crystal  symmetry  case  method  remark  result
rupture of the silicon–silicon bond in a SiH₂(SiH₃)-SiH₃ cluster representing silicon by HF together with acetic acid in aqueous medium  -  explicit solvation by 3 extra waters, 1 molar etchant in preassociated form, associative channel  ωB97M-V/SMD//B3LYP-D4  this method missed its lab check; the change with temperature is unreliable  Gibbs energy barrier at 80 °C (largest rise from the reactants or any minimum reached first) 111.4 kJ/mol; log10 of the Eyring rate per bond in s⁻¹ (80 °C, 1 mol/L of preassociated etchant) -3.6
monoclinic HfO2  P21/c  Sn on Hf's site, charge -2, no free-carrier scattering, 1e20 defects/cm³, averaged over directions  PBEsol (partly with r2SCAN force constants) + T-matrix and Boltzmann transport  the same calculation in r2SCAN missed its lab check on dopants that give free carriers; the host's anharmonic force constants fit less well than usual  lattice thermal conductivity at 300 K (with only the defect's mass change) 12.9 W/(m K)
gaseous IrMe(CO)4  -  name: tetracarbonyl(methyl)iridium  PBE0-D3(BJ)//ωB97X-D3(BJ)  not checked against measurements  vertical ionization energy 8.90 eV; adiabatic ionization energy 8.00 eV; adiabatic electron affinity 0.65 eV; anion vertical detachment energy 1.88 eV
zinc-blende CdS  F-43m  interstitial Mo  DD-RSH-CAM  a lower state may be missing; this method missed its lab check on levels  zero phonon line (hole capture at charge +2) 1.35 eV; relaxation energy (hole capture at charge +2) 1.10 eV; mean phonon energy (hole capture at charge +2) 18 meV; lower bound on the Huang Rhys factor (hole capture at charge +2) 60.3; classical barrier to nonradiative capture (hole capture at charge +2) 0.01 eV
Ni(NH₂) + Br⁺ + 2e⁻ channel in the electron ionization of gas-phase NiBr(NH₂)  -  -  ωB97M-V//ωB97X-D3(BJ)  not checked against measurements  thermochemical threshold energy at 0 K 15.26 eV
Cu(111) (clean surface)  -  reaction [C2H5O]* + Hf(MeCp)2Me(OMe) → Me* + [C2H5O]Hf(MeCp)2(OMe) (Hf(MeCp)2Me(OMe) = methoxo(methyl)bis(methylcyclopentadienyl)hafnium) at a full inhibitor layer of ethanol (bound by EtOH → C2H5O* + ½ H2; 4.7 per nm²), less one molecule per cell,, cell footprint 1.48 nm², gas pressure set to 10 Pa  transition-state theory on optB88-vdW//r2SCAN+rVV10  not checked against measurements; a higher saddle may lie on the way; an unconfirmed saddle; with estimated vibrations  log10 of the net rate per site in s⁻¹, ignoring competing reactions (150 °C) -3.3; log10 of the net rate per site in s⁻¹, ignoring competing reactions (250 °C) -3.3; log10 of the net rate per site in s⁻¹, ignoring competing reactions (350 °C) -3.3
monoclinic IGZO  P2/m  Fᵢ center, Ga and Zn ordered in rows, charge +2, spin 3/2, about Cs symmetry, nucleus: O with 1 Ga at 1.90 Å and 2 Zn at 2.03 Å, with the most spin  DD-PBE0 on HSE06 geometries  -  isotropic ¹⁷O hyperfine coupling a -17.4 MHz; axial ¹⁷O hyperfine coupling b (A∥ = a + 2b) -33.2 MHz; quadrupole coupling eQVzz/h of ¹⁷O -9.24 MHz; net spin on the atom (in its Voronoi cell) 0.624 electrons
clean Si(001)-2×1, with one Ge atom just under the site  -  reaction Si2H6(g) → Si2H5* + H* (dissociative adsorption) at the two atoms of one dimer (bare Si and bare Si), 2.36 nm² cell  transition-state theory on RPBE//r2SCAN+rVV10  r2SCAN+rVV10 missed its lab check on barriers  log10 of the rate of crossing the barrier in s⁻¹ (from the gas at 1 Torr, per free site, 400 °C) -1.6; log10 of the rate of crossing the barrier in s⁻¹ (from the gas at 1 Torr, per free site, 600 °C) -1.0; log10 of the rate of crossing the barrier in s⁻¹ (from the gas at 1 Torr, per free site, 800 °C) -0.5; log10 of the rate of crossing the barrier in s⁻¹ (from the gas at 1 Torr, per free site, 1000 °C) -0.2
isolated neutral Na–Ag diatomic system  -  lowest electronic state found, classical scattering, repulsive part of the potential, vs. center-of-mass energy  scalar-relativistic LDA  not checked against measurements  momentum-transfer cross section (at 100 eV) 3.48 Å²; momentum-transfer cross section (at 300 eV) 2.05 Å²; momentum-transfer cross section (at 1000 eV) 1.01 Å²; momentum-transfer cross section (at 3000 eV) 0.480 Å²
[Hf(HO₂)(OH)₃(H₂O)₂](aq) + H₂O₂(aq) = [Hf(HO₂)₂(OH)₂(H₂O)₂](aq) + H₂O  -  ligand, in any protonation state: peroxide  r2SCAN-D4/SMD//B3LYP-D4 with no outer waters  not checked against measurements, and ωB97M-V/SMD's mean absolute error on binding constants is 8.1 log units  log10 of the equilibrium constant at 25 °C 0.1
amorphous Al2O3 on amorphous InGaZn4O7  -  Zn atom (bonded to 4 O at 1.94 to 2.05 Å; 2.8 Å into the amorphous InGaZn4O7 from the interface) in a stack  r2SCAN ΔSCF on HSE06 geometries  atoms' shifts narrowly missed their lab check; one small model of the interface  core-level Zn 2p binding-energy shift (relative to the mean line inside the amorphous InGaZn4O7) 0.46 eV
cubic cobalt  Fm3̄m  B bound to a monovacancy, FM order, CN(B–Co) = 12  RPBE  rough, from a coarse k-mesh  relaxation volume -6.9 Å³
an adlayer of NH2 on Mo/Si-terminated tetragonal MoSi2(110)  -  1.25 nm² cell  r2SCAN+rVV10//rev-vdW-DF2  not checked against measurements  mean formation energy per adsorbate (0.8 per nm², against NH3(g) and H2(g)) -0.91 eV; mean formation energy per adsorbate (3.2 per nm², against NH3(g) and H2(g)) -0.77 eV; mean formation energy per adsorbate (5.6 per nm², against NH3(g) and H2(g)) -0.60 eV; mean formation energy per adsorbate (7.2 per nm², against NH3(g) and H2(g)) -0.59 eV; mean formation energy per adsorbate (8.8 per nm², against NH3(g) and H2(g)) -0.55 eV
gas-phase reaction SiCl(CH3)3 + Si(OCH3)(OSiH3)3 → Si(CH3)3(OSi(OSiH3)3) + CH3Cl  -  second reactant: a molecular model of a methoxy group; surface modeled: silica  r2SCAN-D4 on a saddle from the learned potential OrbMol-v2  not checked against measurements; DFT didn't confirm this saddle  transition-state electronic energy relative to the separated reactants (singlet path, step 1 of 2) 118.5 kJ/mol
wurtzite gallium nitride  P6₃mc  Sb_Ga center, charge +1, spin 1/2, about C3v symmetry, nucleus: N with 3 Ga at 1.97 Å and 1 Sb at 2.07 Å, 3.44 Å from the atom with the most spin, mean of 3 alike  HSE06 hybrid DFT  -  isotropic ¹⁴N hyperfine coupling a 66.9 MHz; axial ¹⁴N hyperfine coupling b (A∥ = a + 2b) 7.24 MHz; quadrupole coupling eQVzz/h of ¹⁴N 1.01 MHz; field-gradient asymmetry η 0.03; net spin on the atom (in its Voronoi cell) 0.143 electrons; net s spin on the atom (in its PAW sphere) 0.022 electrons
TiN(001)/a-Al₂O₃/TiN(001) (+5.2 O/nm²)  -  mean line of the regular Ti atoms inside the electrode in a stack  PBEsol on r2SCAN geometries  one small model of the interface; the stack has a lower, rebuilt form  standard deviation over atoms of the initial-state Ti 2p shift 0.03 eV
gas-phase dissociation 4-NCC6H4NH2⁻ → C7H4N (SMILES N#Cc1cc[c]cc1) + NH2⁻  -  parent molecule: 4-aminobenzonitrile  ωB97M-V//ωB97X-D3(BJ)  not checked against measurements; more diffuse functions might bind the anion more; the ion is at best metastable; a dipole-bound anion wouldn't show in this basis  dissociation energy at 0 K 3.68 eV
ZB gallium arsenide  -  N_As center, neutral, defect concentration 1 × 10²⁰ cm⁻³  r2SCAN + T-matrix and Boltzmann transport  this method missed its lab check  lattice thermal conductivity at 200 K 46.3 W/(m K); lattice thermal conductivity at 400 K 23.9 W/(m K); lattice thermal conductivity at 600 K 16.0 W/(m K)
amorphous MoO₃ with 4.1 OH/nm² (model of the native oxide on Mo)  -  reaction [C4H9O3P]H* + MoO2Cl2 → [C4H9O3P]MoO2Cl* + HCl at a full inhibitor layer of butylphosphonic acid (bound by BuPO3H2 + OH* → PC4H10O3* + H2O; 3.4 per nm²), cell footprint 1.46 nm², gas pressure set to 10 Pa  transition-state theory on r2SCAN+rVV10  not checked against measurements; a chelated product may be lower; from a constrained structure, not a true saddle; one patch of a glass that a learned potential made; with estimated vibrations  log10 of the net rate per site in s⁻¹, ignoring competing reactions (250 °C) 0.5; log10 of the net rate per site in s⁻¹, ignoring competing reactions (400 °C) 0.1; log10 of the net rate per site in s⁻¹, ignoring competing reactions (550 °C) -0.1
layered hexagonal phase of GaN with an yttrium cation fraction of 8.33%, constrained to stay flat  -  epitaxially strained to the (0001) plane of the wurtzite phase at -1% biaxial strain, single Ga₄₄Y₄N₄₈ SQS  DFT-LDA  not checked against measurements  energy relative to the wurtzite film 554.3 meV per formula unit
hexagonal Hf₅Si₃  P6₃/mcm  crystal structure from r2SCAN  HSE06 + Boltzmann transport with a constant relaxation time  the same calculation in r2SCAN missed its lab check on Hall coefficients for a constant mean free path; the mean Hall coefficient's sign depends on the scattering that is assumed  ordinary weak-field Hall coefficient at 295 K (negative if electron-like) (field along a) -0.184 ×10⁻¹⁰ m³/C; ordinary weak-field Hall coefficient at 295 K (negative if electron-like) (field along c) 9.05 ×10⁻¹⁰ m³/C; ordinary weak-field Hall coefficient at 295 K (negative if electron-like) (averaged over directions) 2.90 ×10⁻¹⁰ m³/C
the reaction Mo(N(CH3)2)* → Mo* + N(CH3)2* on Mo(321)  -  -  harmonic transition-state theory on RPBE//rev-vdW-DF2  -  log10 of the forward rate constant in s⁻¹ (200 °C) 8.3; log10 of the forward rate constant in s⁻¹ (300 °C) 9.0; log10 of the forward rate constant in s⁻¹ (400 °C) 9.6; log10 of the backward rate constant in s⁻¹ (300 °C, per site at unit coverages) 5.8
gas-phase ligand-exchange reaction MoOCl₄ + SiH₂Cl₂ → MoH(O)Cl₃ + SiHCl₃  -  -  PW6B95-D3(BJ)//ωB97X-D3(BJ)  not checked against measurements  reaction enthalpy at 298 K -38.1 kJ/mol
tetragonal dizirconium silicide  I4/mcm  0.2 at% Si above stoichiometry  PBEsol + transition-state theory with r2SCAN vibrations  the same calculation in r2SCAN missed its lab check on diffusion in compounds; a lower path may exist  Arrhenius activation energy at 300 °C of the net-transport (not tracer) diffusivity of whole formula units (along c) 4.00 eV; log10 of the net-transport (not tracer) diffusivity of whole formula units in cm²/s at 100 °C (along c) -57.9; log10 of the net-transport (not tracer) diffusivity of whole formula units in cm²/s at 300 °C (along c) -39.0; log10 of the net-transport (not tracer) diffusivity of whole formula units in cm²/s at 400 °C (along c) -33.8